First-principles data

Crystal  Space group  System  Theory  Remark  Result  observed
Na2O4PTl  I-42m  -  GGA-PBEsol  -  E_f -1.98 eV atom⁻¹  -
Mo3Nb4W2  P-3m1  -  GGA-PBEsol  doubtful: the average over energy may be far from the value at the Fermi level itself, and can even change the other way  mean density of states in a window of roughly ±0.4 eV centred on E_F 0.561 states/eV per atom  -
AlPt6Ta  P4/mmm  -  r²SCAN  -  mean density of states in a window of roughly ±0.4 eV centred on E_F 0.272 states/eV per atom  -
Zr6SnBi2  P31m  neutral Zr vacancy (4-fold site), 27-atom cell, from the pure elements  HSE  doubtful: it includes the strain energy of another functional's geometry  ΔE_f 1.15 eV  -
S2Sc5 (001)  C2/c  d_slab = 6.2 Å  HSE12s  -  mean density of states in a window of roughly ±0.2 eV centred on E_F 0.889 states/eV per atom  -
Zr3TiCo4Ge4  Cm  -  r2SCAN+rVV10  -  computed E_g 0.00 eV  -
Ru4Zn2GaGe  P4/mmm  -  r²SCAN  -  cell length a 4.229 Å; length of lattice vector c 5.983 Å  -
C2MgO6Sn  R-3  -  GGA-PBEsol  -  computed largest gap near E_F 3.595 eV; computed HOMO-LUMO energy gap ΔE_HL 3.595 eV  -
Y4Fe4InGa  C2/m  -  DFT-LDA  -  cell volume per atom 18.7 Å³/atom  -
SrPbPt2F12  R-3m  -  r²SCAN  -  E_f -2.30 eV atom⁻¹  -
NiPdTaTe3  -  neutral point defect Vac_Ta in a sheet, 36-atom host supercell  HSE  -  workfunction 4.82 eV  -
HfO8Ti2Zr  I-4  -  HSE  -  computed E_g 4.86 eV  -
BaNb4O6  Cmmm  -  r2SCAN+D3(BJ)  -  mean density of states in a window of roughly ±0.4 eV centred on E_F 0.235 states/eV per atom  -
AuC2Nb4Si  P-6m2  -  GGA-PBEsol  -  computed E_g 0.00 eV  -
Rh8V3W  C2/m  -  HSE  -  mean density of states in a window of roughly ±0.4 eV centred on E_F 0.728 states/eV per atom  -
InMg2PtSr (100)  I4mm  d_slab = 13.1 Å  DFT-LDA  doubtful: it includes the strain energy of another functional's geometry  specific surface energy 1.03 J m⁻²  -
Heusler Co2GaMn  -  point defect Rh_Co, 1 out of 16  r²SCAN  -  mean density of states in a window of roughly ±0.4 eV centred on E_F 0.704 states/eV per atom; spin polarization around the Fermi energy 16.86 %; net spin magnetization integrated over the cell 34.8 μB; maximum site-projected spin moment 3.049 μB  -
CoNi2Pt2 (11-20)  R3m  d_slab = 9.2 Å  GGA-PBEsol  -  mean density of states in a window of roughly ±0.2 eV centred on E_F 1.468 states/eV per atom; spin polarization around the Fermi energy -56.04 %; maximum site-projected spin moment 2.034 μB  -
C3Mo2W  P-62m  point defect P_C, 1 out of 18  GGA-PBEsol  -  mean density of states in a window of roughly ±0.4 eV centred on E_F 0.202 states/eV per atom  -
BaTiNiAs2  -  (100) film, about 12 Å thick, with Hf for the outermost Ti  HSE  -  maximum site-projected spin moment 0.844 μB  -
Cd3HgTe4  I-42m  Al substituting for Cd (site 2 of 2), 1 in 15  HSE  -  computed largest gap near E_F 1.035 eV; computed HOMO-LUMO energy gap ΔE_HL 0.000 eV  Cd0.75Hg0.25Te (alloy, F-43m): optical gap 1.03 eV (film, electrodeposited, annealed at 300 C, optical absorption)
Te3Zr  P2_1/m  -  HSE06+D3(BJ)  -  mean density of states in a window of roughly ±0.2 eV centred on E_F 0.192 states/eV per atom  -
MoNbP3Ta  P3m1  point defect Te_P (next to 3 Nb and 3 Ta), 1 out of 12  MS1  -  substitutional energy 2.25 eV  -
B2 CuPd  -  point defect Sb_Pd, 1 out of 16  GGA-PBEsol  doubtful  mean density of states in a window of roughly ±0.4 eV centred on E_F 0.595 states/eV per atom  -